First-principles data

compound	space group	case	theory	remark	substitution energy [eV]
stannite Cu2ZnGeS4	No. 121	C incorporated on the Zn sublattice, 1 of 5 replaced	MACE-MPA-0 (machine-learned potential)	-	5.53
Pt3Sn2	Cmcm	Cd substituting for Sn (7-fold site), 1 in 12	MS-PBEl	doubtful: it includes the strain energy of another functional's geometry	1.35
Ta2Rh5Ni	No. 55	Fe incorporated on the Ni sublattice, 1 of 4 replaced	r2SCAN meta-GGA	-	0.32
Ag6InSn	No. 187	Bi incorporated on the Sn sublattice, 1 of 6 replaced	optPBE-vdW	-	0.28
AlB2-type UB2	-	La incorporated on the U sublattice, 1 of 12 replaced	r2SCAN meta-GGA	-	1.94
V5S8	No. 12	Li incorporated on the vanadium sublattice (site 1 of 3), 1 of 10 replaced	r2SCAN+rVV10	-	0.85
Pd4Ag5Sn3	No. 156	Bi incorporated on the Sn sublattice (next to 6 Ag and 6 Sn), 1 of 12 replaced	DFT (PBEsol)	doubtful	0.41
In6AsSb5	No. 99	Cd incorporated on the In sublattice (next to 2 In and 8 Sb), 1 of 12 replaced	r2SCAN meta-GGA	-	0.09
ScCuGa2	No. 123	Hf incorporated on the Sc sublattice, 1 of 8 replaced	HSE06 hybrid DFT	-	0.06
Ba4BiSe2	No. 141	I incorporated on the Se sublattice, 1 of 8 replaced	HSE06 hybrid DFT	-	1.47
TiHf2TaSe8	No. 10	vanadium incorporated on the Hf sublattice (site 1 of 2), 1 of 4 replaced	optB88-vdW	doubtful: it includes the strain energy of another functional's geometry	2.13
ordered Ba0.75Ca0.25Te	No. 65	I incorporated on the Te sublattice (next to 5 Ba and 1 Ca), 1 of 16 replaced	r2SCAN meta-GGA	-	0.53
Sn3SeTe2	No. 164	Sb incorporated on the Se sublattice, 1 of 4 replaced	DFT (PBEsol)	doubtful	0.99
NiAs-type TiSe	-	S incorporated on the Se sublattice, 1 of 18 replaced	r2SCAN meta-GGA	-	-0.71
Zn3Ga2Ge3N8	No. 35	Cd incorporated on the Ga sublattice (site 1 of 2), 1 of 4 replaced	MACE-MPA-0 (machine-learned potential)	-	2.48
MgAg2SiS4	I-42m	Bi substituting for Si, 1 in 4	AM05	doubtful: it includes the strain energy of another functional's geometry	2.49
Nb	No. 229	Cr at a substitutional site, 1 of 32 replaced	BLYP	doubtful: it includes the strain energy of another functional's geometry	0.41
Mg2SiO4	No. 227	Be incorporated on the Si sublattice, 1 of 4 replaced	DFT (PBEsol)	-	6.74
C15 TiCo2	-	Ca incorporated on the Ti sublattice, 1 of 8 replaced	DFT-LDA	doubtful: it includes the strain energy of another functional's geometry	1.83
Ga3AlN2P2	Amm2	Hg substituting for Al, 1 in 4	r2SCAN meta-GGA	doubtful	3.26
TaW3S2Se6	No. 187	Sb incorporated on the Se sublattice (site 1 of 3), 1 of 18 replaced	SCAN+rVV10	doubtful: it includes the strain energy of another functional's geometry	1.99
Li2CoGeS4	Pc	As substituting for S (site 1 of 4), 1 in 16	r2SCAN meta-GGA	-	2.38
Ta2Si	No. 140	In incorporated on the Si sublattice, 1 of 8 replaced	DFT (PBEsol)	-	3.30
Ni6In2N	No. 225	Sn incorporated on the In sublattice, 1 of 8 replaced	r2SCAN meta-GGA	-	0.11